{"compound": "amorphous InGaZnO4 of low density (5.24 g/cm³)", "system": "O atom (of a hydroxyl; neighbours In at 2.17 Å (which has 6 O), In at 2.17 Å (6 O); H at 0.973 Å; 0.97 Å from the defect) at interstitial H (charge +1; as a hydroxyl; nearest metals In at 2.4 Å, In at 2.6 Å, Ga at 2.9 Å, Ga at 3.0 Å and Zn at 3.2 Å)", "method": "LAK ΔSCF on r2SCAN geometries", "remark": "a learned potential made the glass; without the cell's charged background, about 0.2 eV higher per unit of positive charge", "oxygen 1s core-level binding energy minus its mean value in the film without defects [eV]": 1.58}
{"compound": "hydroxylated α-cristobalite SiO2(101) (single silanols, 4.9 OH/nm²)", "system": "O atom (in a molecule with no bond to the surface; bonded to C; accepting 2 H bonds from O) of intact adsorbed EtCOOH, 0.61 nm⁻² coverage", "method": "PBEsol ΔSCF on r2SCAN+rVV10 geometries", "remark": "not checked against measurements", "core-level O 1s binding-energy shift (relative to O bonded to C in gaseous EtCOOH) [eV]": -0.10}
{"compound": "bare (0001) surface of α-Al2O3", "system": "O atom (bonded to H and C, and to Al of the surface) of intact adsorbed iPrOH, 0.73 nm⁻² coverage", "method": "PBEsol ΔSCF on r2SCAN+rVV10 geometries", "remark": "not checked against measurements", "core-level O 1s binding-energy shift (relative to O bonded to H and C in gaseous iPrOH) [eV]": 1.22}
{"compound": "monoclinic hafnium oxide", "space_group": "P21/c", "system": "phosphorus substitutional on oxygen, charge -1, on the O site with 3 Hf at 2.04 to 2.14 Å, atom: O with 3 Hf at 2.07 to 2.16 Å and 1 O at 2.67 Å, 2.7 Å from the defect", "method": "PBEsol ΔSCF on r2SCAN geometries", "remark": "such values missed their lab check", "O 1s core-level shift relative to the same site in the perfect crystal [eV]": -0.60, "O 1s core-level binding energy shift relative to the average over O sites in the perfect crystal [eV]": -0.84}
{"compound": "amorphous oxide of Ga and Zn in the atomic ratio 2:1", "system": "O atom (neighbours Ga at 1.90 Å (which has 4 O), Zn at 1.98 Å (4 O), Zn at 2.05 Å (4 O), Zn at 2.10 Å (4 O); 1.75 Å from the defect) at an O vacancy (charge +2; the missing O was bonded to 2 Ga and 2 Zn; nearest metals Ga at 1.8 Å, Zn at 2.3 Å, Zn at 2.6 Å, Ga at 2.6 Å and Zn at 3.0 Å)", "method": "HSE06 ΔSCF on r2SCAN geometries", "remark": "not checked against measurements; a learned potential made the glass; includes a lasting rearrangement of the glass; without the cell's charged background, about 0.2 eV higher per unit of positive charge", "oxygen 1s core-level binding energy minus its mean value in the film without defects [eV]": 0.39}
{"compound": "amorphous HfO2 on amorphous In3GaZn2O8", "system": "O atom (bonded to 1 Ga at 1.84 Å and 2 In at 2.12 to 2.21 Å; 5.7 Å into the amorphous In3GaZn2O8 from the interface) in a stack", "method": "PBEsol ΔSCF on HSE06 geometries", "remark": "atoms' shifts narrowly missed their lab check; one small model of the interface", "O 1s BE shift (reference: mean peak position inside the amorphous In3GaZn2O8 film) [eV]": 0.05, "O 1s binding-energy shift in the initial-state approximation, referenced to the mean line inside the amorphous In3GaZn2O8 layer [eV]": 0.09, "electronic relaxation contribution to the O 1s BE shift from the average over interior oxygen atoms of the amorphous In3GaZn2O8 [eV]": -0.04}
{"compound": "Al2O3 on (0001)-oriented Al0.25Ga0.75N", "system": "O atom (bonded to 3 Ga at 1.92 to 2.23 Å and 1 Al at 1.94 Å; 0.1 Å from the defect's centre; 1.4 Å into the Al0.25Ga0.75N from the interface at the Ga face (0001) of Al0.25Ga0.75N) at an N vacancy (charge +3; 1.5 Å into the Al0.25Ga0.75N from the interface at the Ga face (0001) of Al0.25Ga0.75N) in a stack", "method": "r2SCAN ΔSCF on HSE06 geometries", "remark": "atoms' shifts narrowly missed their lab check; one small model of the interface; the glass has partly ordered; includes a wider rearrangement of the stack; atoms move off their sites; includes this model's interface dipole; not converged with the cell's size", "ΔBE(O 1s) vs. the interior mean of defect-free amorphous Al2O3 [eV]": 1.94}
{"compound": "amorphous InGaZnO_x (In/Ga/Zn molar ratio 3/1/1)", "system": "O atom (neighbours Zn at 1.98 Å (which has 5 O), Zn at 2.05 Å (5 O), In at 2.08 Å (5 O), In at 2.46 Å (6 O)), non-defective cell, melt-quench realization 1", "method": "HSE06 ΔSCF on r2SCAN geometries", "remark": "not checked against measurements; a learned potential made the glass", "oxygen 1s core-level binding energy minus its mean value in the film without defects [eV]": -0.35}
{"compound": "amorphous In-Ga-Zn oxide (In:Ga:Zn = 5:1:6)", "system": "O atom (neighbours Ga at 1.88 Å (which has 4 O), Zn at 2.02 Å (4 O), In at 2.15 Å (6 O), Zn at 2.19 Å (5 O)), defect-free, quenched sample 2", "method": "HSE06 ΔSCF on r2SCAN geometries", "remark": "not checked against measurements; a learned potential made the glass", "oxygen 1s core-level binding energy minus its mean value in the film without defects [eV]": 0.21}
{"compound": "amorphous InGaZnO_x (In/Ga/Zn molar ratio 1/2/1)", "system": "O atom (of a hydroxyl; neighbours Ga at 2.05 Å (which has 5 O), In at 2.15 Å (3 O); H at 0.969 Å; 0.97 Å from the defect) at interstitial H (charge -1; as a hydroxyl; nearest metals Ga at 2.4 Å, In at 2.5 Å, Ga at 3.0 Å, In at 3.3 Å and Ga at 3.3 Å)", "method": "r2SCAN ΔSCF", "remark": "a learned potential made the glass; metals trap two of the electrons, and in HSE06 such forms are almost never as stable as charge +1; includes a lasting rearrangement of the glass; without the cell's charged background, about 0.2 eV higher per unit of positive charge", "oxygen 1s core-level binding energy minus its mean value in the film without defects [eV]": 1.07}